Calculations on the reaction [C4H9S]* + LaCp3 → C5H5* + [C4H9S]La(C5H5)2 (LaCp3 = tris(cyclopentadienyl)lanthanum) at a full inhibitor layer of butanethiol (bound by BuSH + OH* → C4H9S* + H2O; 3.3 per nm²), less one molecule per cell, on a-HfO₂ with a surface OH coverage of 6.7 per nm² (simulation cell cross-section 1.19 nm²) with ωB97M-V//r²SCAN+rVV10 (remark: not checked against measurements; one patch of a glass that a learned potential made) yield a reaction energy from the separated reactants to the separated products of 2.20 eV.
With optB88-vdW//r²SCAN+rVV10, we obtain for the reaction MoCl5 → MoCl4* + Cl* at a full inhibitor layer of trimethoxy(propyl)silane (bound by Si(nPr)(OMe)3 + H* → SiC5H13O2* + CH4O; 2.0 per nm²), less one molecule per cell, on amorphous WO3 with 4.1 OH per nm² (a model of tungsten's native oxide) (1.46 nm² cell) (remark: not checked against measurements; in the adsorbed product the ligand only bridges to the surface; one patch of a glass that a learned potential made) a reaction energy with the products still adsorbed, referenced to the separated reactants of -0.88 eV.
Calculations on the reaction AlCl3 → AlCl2* + Cl* at a full inhibitor layer of aniline (bound by aniline → C6H6N* + ½ H2; 5.4 per nm²) on bare Cu(111) slab (simulation cell cross-section 1.48 nm²) with optB88-vdW//r²SCAN+rVV10 (remark: not checked against measurements; includes a rearrangement of the surface) yield a reaction energy with the products still adsorbed, referenced to the separated reactants of -0.58 eV.
Calculations on the reaction C6H5S* + H2 → PhSH + H* at a full inhibitor layer of benzenethiol (bound by PhSH → C6H5S* + ½ H2; 2.8 per nm²) on pristine TiN(100) (simulation cell cross-section 1.78 nm²) with rev-vdW-DF2//r²SCAN+rVV10 (remark: r2SCAN+rVV10 missed its lab check on layers' densities and losses; other bonds change too) yield a reaction energy from the separated reactants to the separated products of 2.08 eV and a desorption energy of the gaseous by-product of 1.38 eV.
With rev-vdW-DF2//r²SCAN+rVV10, we obtain for the reaction [C4H12NSi]* + RuCpEt(CO)2 → [C4H12NSi]Ru(C5H5)Et(CO)* + CO (RuCpEt(CO)2 = dicarbonyl(cyclopentadienyl)(ethyl)ruthenium) at a full inhibitor layer of bis(dimethylamino)dimethylsilane (bound by SiMe2(NMe2)2 + H* → SiC4H12N* + C2H7N; 2.1 per nm²) on a-SiO₂ with a surface OH coverage of 4.1 per nm² (simulation cell cross-section 1.45 nm²) (remark: not checked against measurements; one patch of a glass that a learned potential made; the slab has a lower form) a reaction energy with the products still adsorbed, referenced to the separated reactants of 1.02 eV and a reaction energy from the separated reactants to the separated products of 1.18 eV.
With r²SCAN+rVV10, we obtain for the reaction O-H* + MoO2(acac)2 → O-MoO2(acac)* + Hacac (MoO2(acac)2 = bis(acetylacetonato)dioxomolybdenum) at a full inhibitor layer of bis(dimethylamino)dimethylsilane (bound by SiMe2(NMe2)2 + H* → SiC4H12N* + C2H7N; 1.8 per nm²), less one molecule per cell, on a-Al₂O₃ with a surface OH coverage of 7.2 per nm² (simulation cell cross-section 1.11 nm²) (remark: not checked against measurements; one patch of a glass that a learned potential made; the slab has a lower form) a reaction energy with the products still adsorbed, referenced to the separated reactants of -1.69 eV and a reaction energy from the separated reactants to the separated products of -0.78 eV.
Calculations on the reaction Al(iBu)3 → C12H26Al* + H* (by C-H scission; Al(iBu)3 = triisobutylaluminium) at a full inhibitor layer of butanethiol (bound by BuSH → C4H9S* + ½ H2; 5.9 per nm²), less one molecule per cell, on bare Mo(110) slab (simulation cell cross-section 1.54 nm²) with r²SCAN+rVV10 (remark: not checked against measurements) yield a reaction energy with the products still adsorbed, referenced to the separated reactants of -0.02 eV.
With r²SCAN+rVV10, we obtain for the reaction Si-H* + RuO4 → Si-(RuO4·H)* on OH- and H-passivated Si(100)-(2×1) with one of each on every dimer and the OH groups lined up on a single side of the row (simulation cell cross-section 1.18 nm²) (remark: not checked against measurements; a structure isn't fully relaxed; its electronic state is in doubt; other bonds change too) a reaction energy with the products still adsorbed, referenced to the separated reactants of -3.47 eV.